Computed values

- free-standing (100) slab of polar orthorhombic (Pca21) ZrO₂ with 6 cation layers, polar axis c, with 1 NH3 taken up on each face per 26 Å² cell: one-shot HSE06 on r²SCAN+rVV10 orbitals and geometries (remark: not checked against measurements; the bare film is only metastable) energy change from the bare film (per NH3 taken up, negative if favorable) -0.893 eV
- free-standing (001) slab of polar orthorhombic (Pca21) Hf₀.₅Zr₀.₅O₂ with 6 cation layers, polar axis c, Hf and Zr in alternate planes, with 1 × (Cl⁻ added on the positive face and H⁺ added on the negative face) per 26 Å² cell: PBEsol on r²SCAN+rVV10 geometries (remark: not checked against measurements; rough, as the bare film leaves this phase) energy change from the bare film (per pair of charges put on the faces, taking up HCl, negative if favorable) -1.013 eV
- a free-standing (101) film of 8 cation layers cut from polar orthorhombic (Pca21) HfO2, polar axis c, with 1 × (O²⁻ added on the positive face and O²⁻ taken off on the negative face) per 36 Å² cell: LDA on r²SCAN+rVV10 geometries (remark: not checked against measurements; includes the effect of the field from its faces' net charge; the bare film is only metastable) energy change from the bare film (per pair of charges put on the faces, negative if favorable) -0.480 eV